Simulation summary

Crystal	Symmetry	Case	Theory	Remark	Result	measured
CuMo8	I4/mmm, No. 139	under uniaxial strain of +0.5% in the [110] direction	DFT (PBEsol)	-	calculated E_g 0.00 eV	-
Sc2HfNiCu2Al3	Amm2, No. 38	+1.2% equibiaxial strain in (001)	PET-OMat-S (machine-learned potential)	-	volume 16.5 Å^3/atom	-
MnCu3Fe6Al6	C2, No. 5	-1% equibiaxial strain in (010)	DFT (PBEsol)	-	longest Cu bond length in the first coordination shell 2.944 Å; out-of-plane strain ε_⊥ for the (010) orientation 0.547 %	-
Hf3Fe4Al	R-3m, No. 166	-	r2SCAN meta-GGA	-	density of states within about 0.2 eV of the Fermi energy 0.645 states/eV per atom	-
Zr5Tl	Cmmm, No. 65	-	r2SCAN-L	doubtful: it includes the strain energy of another functional's geometry	formation energy per atom -0.04 eV per atom	-
scheelite-type LuAsO4	-	in the unit cell of LuVO4	HSE06 hybrid DFT	-	calculated E_g 5.73 eV	-
Ta4VTi5	P4/mmm, No. 123	-	HSE06 hybrid DFT	-	calculated E_g 0.00 eV	-
Ca2Mo2NO5	P4/mmm, No. 123	-	DFT (PBEsol)	-	density of states within about 0.2 eV of the Fermi energy 0.229 states/eV per atom; shear modulus (VRH average) 86.97 GPa; aggregate Young's modulus Y (VRH) 229.0 GPa; C11 414.5 GPa; C12 116.3 GPa; C13 101.1 GPa	-
Ta3Nb3Pt2	Pmm2, No. 25	-	DFT (PBEsol)	-	density of states within about 0.2 eV of the Fermi energy 1.181 states/eV per atom; shear modulus (VRH average) 97.02 GPa; aggregate Young's modulus Y (VRH) 255.6 GPa; polycrystalline Poisson's ratio ν (Hill average) 0.317; polycrystalline longitudinal elastic wave velocity v_l 4.936 km/s; isotropic aggregate V_S 2.554 km/s	-
Fe6CoMn2Ni3	P4mm, No. 99	-	PET-OMat-S (machine-learned potential)	-	lowest optical phonon frequency at Γ (imaginary shown as negative) 54.18 1/cm	-
LaPtGaO6	P312	-	MACE-MPA-0 (machine-learned potential)	-	B_0 123 GPa	-
rock-salt ZnS	Fm-3m	-0.8% biaxial strain in the (001) plane	HSE06 hybrid DFT	-	calculated E_g 0.66 eV	unstrained ZnS (phase not stated): band gap = 3.6 eV (300 K)